Simulation summary

| Compound | Symmetry | Functional | Cohesive energy including spin-orbit coupling [eV per atom] |
|---|---|---|---|
| trigonal HfP₂O₆Cl₂ | P3̄m1 | r2SCAN+rVV10 | 5.55 |
| orthorhombic PtOF₂ | Pca2₁ | r2SCAN+rVV10 | 3.70 |
| triclinic La₄Hf₃O₁₂ | P1̄ | r2SCAN meta-GGA | 7.29 |
| trigonal Li₂Hf(BO₃)₂ | P3̄ | r2SCAN+rVV10 | 6.42 |
| rhombohedral Li₂Hf(OH)₆ | R3̄ | r2SCAN+rVV10 | 4.55 |
| monoclinic RuXeF₇ | P2₁/c | r2SCAN+rVV10 | 2.96 |
| monoclinic Sc₄OsCl₄ | C2/c | r2SCAN meta-GGA | 4.91 |
| tetragonal Na₄OsO₅ | I4 | r2SCAN meta-GGA | 4.19 |
| triclinic Na₄WO₅ | P1̄ | r2SCAN meta-GGA | 4.78 |
| Lu3TaO7 | P-1 | r2SCAN meta-GGA | 7.29 |
| Rb3NaIr2O8 | C2/m | r2SCAN meta-GGA | 3.95 |
| monoclinic Li₄TiOsO₆ | C2 | r2SCAN meta-GGA | 5.23 |
| MgTi2NiIr2Al2 | P-4m2 | r2SCAN meta-GGA | 5.21 |
| monoclinic C₈H₁₈Cl₄N₂O₄Pt | P2₁/c | r2SCAN+rVV10 | 4.19 |
| orthorhombic Rb₂WF₈ | Imm2 | r2SCAN meta-GGA | 4.48 |
| orthorhombic Na₂LuWO₄(PO₄) | Ibca | r2SCAN meta-GGA | 5.82 |